Calculated properties

r2SCAN+rVV10 gives the reconstructed hydroxylated (0001) surface of hexagonal La2O3 with 10.0 of its OH groups per nm² replaced by bromine (surface area of 1.20 nm² per cell) (remark: a rebuilt layer, which a real surface needn't reach; from a provisional projection) a mean Br-La ICOHP for added Br bonded to 2 La of -2.62 eV and a mean bromine–lanthanum bond order (ICOBI) for added bromine bound to 2 La of 0.48.